First-principles data

| Formula | Case | Functional | Mean electron mass [m_e] |
|---|---|---|---|
| B3 BeTe | -2% axial strain in the [111] direction | PBEsol | 0.33 |